Computed values

the Co2AlSi2(0001) (P-3m1)/BiVO4(11-1) (C2/c) interface was studied in r²SCAN+rVV10, where its shortest distance across the interface equals 1.67 Å and its interface dipole barrier equals 0.873 eV.

Within r²SCAN+rVV10 with HSE06 band edges, a ZrO2(100) (P42/nmc)/MgGeN2(010) (Pna21) junction is found to have a VBM of ZrO2 relative to MgGeN2 of -1.92 eV and a CBM of ZrO2 relative to MgGeN2 of -0.397 eV.

Pnma TiSi(001) on F-43m ThNiSn(110) was studied in r²SCAN+rVV10 with HSE06 band edges (remark: this method failed a lab check: a barrier's change between two metals on one substrate), where its Φ_Bn equals -0.0225 eV and its Φ_Bp equals 0.255 eV.

Within r²SCAN+rVV10 with HSE06 band edges, the W(111) (Im-3m)/AlGaAs2(100) (P-4m2) [zincblende (110)] interface, lattice match 4 (remark: this method failed a lab check: a barrier's change between two metals on one substrate) is found to have a Φ_Bn of 0.704 eV and a Φ_Bp of 1.05 eV.

Ag2SiO3 (P212121) was studied in r2SCAN, where its ΔH_f equals -1.58 eV/atom.

a SnSb2Te4/phosphorene van der Waals heterostructure was studied in r²SCAN+rVV10, where its binding energy E_b equals 17.4 meV Å⁻², its interlayer distance equals 3.50 Å and its interfacial dipole step ΔV equals -0.102 eV.

Within r²SCAN+rVV10, Im-3m W(110) on P4/mcc TaTe4(110), fit 4 is found to have a work per unit area to separate the interface into two free surfaces of 1.83 J m⁻², a shortest distance across the interface of 2.58 Å and a work function difference (W minus TaTe4) of 1.06 eV.

Tc3Ti on amorphous HfO2 was studied in r2SCAN (remark: a learned potential made the glass; this method failed a lab check: effective work function on HfO₂), where its metal gate effective work function equals 3.99 eV.

Pb2Be2AsP3 (No. 5) was studied in HSE06, where its calculated smallest direct gap equals 0.71 eV and its calculated band-gap energy (incl. SOC) equals 0.52 eV.

Within r²SCAN+rVV10 with HSE06 band edges, a Na2S(110) (Fm-3m)/Mg2GeO4(110) (Fd-3m) junction is found to have a VBM of Na2S relative to Mg2GeO4 of 1.56 eV and a CBM of Na2S relative to Mg2GeO4 of -0.107 eV.

rock-salt YN (No. 225) was studied in r2SCAN, where its B_0 equals 170 GPa.

Within r²SCAN+rVV10 with HSE06 band edges, the TaN(10-10) (P-62m)/Al5C3N(0001) (P63/mmc) interface (remark: this method failed a lab check: a barrier's change between two metals on one substrate) is found to have a Φ_Bn of 0.557 eV and a Φ_Bp of 1.74 eV.